First-principles data

[DFT-LDA] NaCl-type barium telluride, neutral interstitial H, 32-site supercell: maximum atomic displacement in the host lattice = 0.106 angstrom
[DFT (PBE)] Li2AgAlN2 (Pmn21), neutral Al interstitial, 24-atom cell: maximum atomic displacement in the host lattice = 2.201 angstrom
[DFT (PBEsol)] Cd2SSe (P3m1), neutral Cd self-interstitial, 36-site supercell: maximum atomic displacement in the host lattice = 0.160 angstrom
[DFT (PBE)] lutetium iron gallium oxide (LuFeGaO4) (R3m), neutral interstitial H, 28-site supercell: maximum atomic displacement in the host lattice = 0.371 angstrom
[DFT (PBEsol)] Mg4GeSiO8 (I-4), neutral O vacancy (next to 1 Si), 28-site supercell: maximum atomic displacement in the host lattice = 0.160 angstrom
[DFT (PBE)] aluminum, neutral interstitial N, 27-site supercell: maximum atomic displacement in the host lattice = 0.120 angstrom
[DFT (PBEsol)] LuScSi2O7 (C2), neutral O vacancy (site 1 of 4), 33-site supercell: maximum atomic displacement in the host lattice = 0.464 angstrom
[DFT (r2SCAN)] Mg2SSe (R3m), neutral interstitial O, 32-site supercell: maximum atomic displacement in the host lattice = 0.714 angstrom
[DFT (PBE)] PdCrO2 (R-3m), neutral C interstitial, 28-atom cell (remark: not the ground state): maximum atomic displacement in the host lattice = 0.137 angstrom
[DFT (PBEsol)] YGe2NbO8 (I-4), neutral Nb interstitial, 24-atom cell: maximum atomic displacement in the host lattice = 2.290 angstrom
[rVV10] NiPS3 (C2/m), neutral S vacancy (site 2 of 2), 30-atom cell: maximum atomic displacement in the host lattice = 0.330 angstrom
[PBE+D3(BJ)] BiSb3SeTe5 (Cm), neutral Te self-interstitial, 30-site supercell: maximum atomic displacement in the host lattice = 2.589 angstrom
[DFT (PBE)] Si2GeSn (R3m), neutral Sn self-interstitial, 52-site supercell: maximum atomic displacement in the host lattice = 1.566 angstrom
[DFT (PBEsol)] niobium tungsten molybdenum silicide (NbWMoSi6) (Fmm2), neutral interstitial O, 27-site supercell: maximum atomic displacement in the host lattice = 0.207 angstrom
[DFT (PBE)] indium aluminum antimonide (InAl2Sb3) (P3m1), neutral interstitial Cu, 24-site supercell: maximum atomic displacement in the host lattice = 0.194 angstrom
[DFT (r2SCAN)] Pb4SnSe2Te3 (Cm), neutral interstitial He, 30-site supercell: maximum atomic displacement in the host lattice = 0.116 angstrom